Computed values

crystal; space group; system; functional; average κL at 300 K (HSE06, BTE) [W/m-K]; lowest principal lattice thermal conductivity (LTC) at 300 K from an HSE06 phonon BTE calculation [W/m-K]; ratio of maximum to minimum directional lattice thermal conductivity at 300 K from the Boltzmann transport equation with HSE06; mean ratio of phonon linewidth to phonon frequency at 300 K from the Boltzmann equation with HSE06 force constants [%]; coherence (tunnelling) conductivity normalised to total κL at 300 K (HSE06 + BTE) [%]
AgCuGa2S2Te2; No. 5; temperature: 300; Boltzmann equation in the hybrid HSE06; 1.31; 1.17; 1.28; 5.36; 9.62
Mg2N3V; No. 36; temperature: 300; Boltzmann equation in the hybrid HSE06; 33.88; 29.67; 1.23; 0.78; 1.03